First-principles data

Compound  Symmetry  Theory  Remark  Formation energy [eV/atom]
Hg6S5Se  C222  PET-OMat-S+D3(BJ) (machine-learned potential)  -  -0.19
ThCr2Si2-type Co2SrSi2  -  r²SCAN+rVV10  -  -0.48
PtHfZr  P4/nmm  PBEsol  -  -0.74
Al2CuIrAg2  F222  PET-OMAD-S (machine-learned potential)  -  -0.14
TiRuPtCu  Pmmm  HSE06  doubtful: it includes the strain energy of another functional's geometry  -0.56
Ba2HFCl2  P-4m2  PBEsol  -  -2.50
Ga12Ru3Fe  Amm2  PET-OMat-S+D3(BJ) (machine-learned potential)  -  -0.31
Y3CuPbS7  P63  mBEEF  doubtful: it includes the strain energy of another functional's geometry  -1.49